| formula | symmetry | method | atomic volume [Å³/atom] |
|---|---|---|---|
| Sn2C3Si3 | Pm | PET-OMat-S (machine-learned potential) | 17.4 |